Computed values

Crystal  Space group  System  Functional  Remark  Result
aqueous [CoF2(OH)(H2O)3]  -  octahedral, singlet  B3LYP-D4/C-PCM with 12 explicit outer waters  -  ⟨d(Co–F)⟩ 1.869 angstrom; d<sub>avg</sub>(Co–OH) 1.877 angstrom; average Co–O<sub>w</sub> bond distance 1.942 angstrom; number of solute–outer water hydrogen bonds with the solute as donor 6; number of hydrogen bonds donated to the solute by outer-shell water molecules 6
the reaction SiBr3I* → SiBr3* + I* on Si-terminated Mo3Si(110)  -  -  harmonic transition-state theory on RPBE//rev-vdW-DF2  DFT didn't follow the whole path  log10 of the backward rate constant in site⁻¹ s⁻¹ at 300 °C and unit coverages -0.7; log10 of the probability of reaction per surface impingement from the gas at 300 °C -8.1
monoclinic HfO<sub>2</sub>  P2<sub>1</sub>/c, #14  copper interstitial defect (Cu<sub>i</sub>), total magnetization (μB): 1 for q = +2, 0 for q = +1  DD-r2SCAN  -  configuration coordinate displacement ΔQ for the +2/+1 transition 8.68 amu^½ Å; largest shift in atomic position between the relaxed +2 and +1 charge states 0.95 angstrom
gaseous Ru(dmpd)⁺  -  cation of: (2,4-dimethylpentadienyl)ruthenium  ωB97M-V//ωB97X-D3(BJ)  -  ground-state spin multiplicity (2S + 1) 1